r2SCAN+U+rVV10 run on MnH₂I₄ in P1̄ finished: electron m* (∥ a) = 0.63 m_e, electron effective mass at 3° from [011] = 43 m_e
r2SCAN+rVV10 run on ZnIn₂Se₃S in P1 finished: electron effective mass at 4° from [11̄0] = 0.15 m_e, electron effective mass at 2° from [111] = 0.16 m_e, electron effective mass at 10° from [111̄] = 0.20 m_e
r2SCAN+rVV10 run on SnS2 in Ibam finished: effective electron mass in the c direction = 0.26 m_e, electron effective mass along [010] = 0.38 m_e, electron m* (∥ a) = 0.52 m_e
r2SCAN+rVV10 run on ordered Sr₀.₇₅Ca₀.₂₅I₂ in R3̄m finished: conduction-band effective mass parallel to the ab plane = 0.59 m_e, effective electron mass in the c direction = 0.90 m_e
r2SCAN+U run on Li₃BiMnO₆ in C2 finished: electron effective mass along [010] = 0.89 m_e, electron m* (∥ a) = 1.1 m_e, effective electron mass along c* = 4.9 m_e
r²SCAN run on CuSc₂SbO₆ in R3 finished: conduction-band effective mass parallel to the ab plane = 0.58 m_e, effective electron mass in the c direction = 0.68 m_e
r²SCAN run on CuCm₂(SO₄)₂(TeO₃)₂ in P1̄ finished: electron effective mass at 15° from [111̄] = 31 m_e
r2SCAN+rVV10 run on C₁₂H₈Cl₂CoN₄ in Fdd2 finished: effective electron mass in the c direction = 32 m_e
r²SCAN run on NaBaBS₃ in C2/m finished: m_e* at 4° from c = 0.90 m_e, electron effective mass along [010] = 1.1 m_e, m_e* at 4° from the (100) plane normal = 2.9 m_e
r²SCAN run on CaLa₂Cu₂O₇ in I4/mmm finished: conduction-band effective mass parallel to the ab plane = 0.96 m_e, effective electron mass in the c direction = 18 m_e
r²SCAN run on Pb₂CoNpO₈ in Cmmm finished: effective electron mass in the c direction = 0.82 m_e, electron effective mass along [010] = 3.4 m_e, electron m* (∥ a) = 4.4 m_e
r²SCAN run on K₃LiP₂O₇ in C222₁ finished: effective electron mass in the c direction = 0.50 m_e, electron m* (∥ a) = 0.52 m_e, electron effective mass along [010] = 0.54 m_e
r2SCAN+rVV10 run on Fr₄AmO₄ in C2/m finished: electron effective mass along [010] = 1.6 m_e, effective mass of electrons at an angle of 8° to the crystallographic a axis = 14 m_e
r²SCAN run on LiNbO3-type zinc metatitanate in R3c finished: conduction-band effective mass parallel to the ab plane = 3.6 m_e, effective electron mass in the c direction = 2.3 m_e
r2SCAN+U run on LiMnF₅ in Pmmn finished: effective electron mass in the c direction = 0.39 m_e, electron m* (∥ a) = 27 m_e
r²SCAN run on Ac₂CuGaO₆ in P4/mmm finished: conduction-band effective mass parallel to the ab plane = 2.5 m_e, effective electron mass in the c direction = 0.69 m_e
r2SCAN+rVV10 run on C₆H₁₄Cl₂N₂O₂Pt in Pc finished: electron effective mass at 18° from [101] = 2.3 m_e, electron effective mass along [010] = 16 m_e
r2SCAN+rVV10 run on LiPb2BrCl4 in C2/m finished: electron effective mass along [010] = 0.31 m_e, electron effective mass at 14° from [101] = 0.35 m_e, electron effective mass at 7° from [101̄] = 0.78 m_e
r²SCAN run on PbBi2Ta2O9 in Cmcm finished: electron effective mass along [010] = 0.34 m_e, effective electron mass in the c direction = 0.36 m_e, electron m* (∥ a) = 22 m_e
r2SCAN+rVV10 run on PdSe₂S₄Cl₂ in P1̄ finished: electron effective mass at 15° from [11̄0] = 0.73 m_e, electron effective mass at 18° from c* = 5.1 m_e, electron effective mass at 29° from [110] = 11 m_e
r2SCAN+U run on Ba3ZnMo2O9 in C2 finished: electron effective mass along [010] = 0.78 m_e, electron effective mass at 27° from c* = 8.5 m_e
r²SCAN run on BaAm(PO₄)₂ in C2/c finished: effective electron mass in the c direction = 2.7 m_e, electron effective mass along [010] = 6.3 m_e
r2SCAN+rVV10 run on KUI₆ in C2/m finished: effective mass of electrons at an angle of 18° to the crystallographic a axis = 6.2 m_e, electron effective mass at 18° from c* = 8.6 m_e, electron effective mass along [010] = 21 m_e
r²SCAN run on Mg₂PH in R3̄m finished: conduction-band effective mass parallel to the ab plane = 0.42 m_e, effective electron mass in the c direction = 0.47 m_e